DFT results

| Compound | Case | Theory | Result |
|---|---|---|---|
| polar o-Hf₀.₅Zr₀.₅O₂ with 6.25% of the cations replaced by Ge | (111) thin film under 0% biaxial strain, one quasirandom Hf₁₅Zr₁₅Ge₂O₆₄ supercell | r²SCAN+rVV10 | mean Born charge of germanium 4.43 e; mean Born charge of hafnium 5.24 e; mean Born charge of zirconium 5.31 e; mean Born charge of oxygen -2.61 e |
| P21/c monoclinic phase of ZrO₂ with Ge dopants occupying 6.25% of cation sites | polar-phase (001) in-plane lattice, ε_∥ = -2%, this phase in its lowest-energy epitaxial orientation, single quasirandom Zr₃₀Ge₂O₆₄ supercell | r²SCAN+rVV10 | mean Born charge of germanium 4.50 e; mean Born charge of zirconium 5.29 e; mean Born charge of oxygen -2.62 e |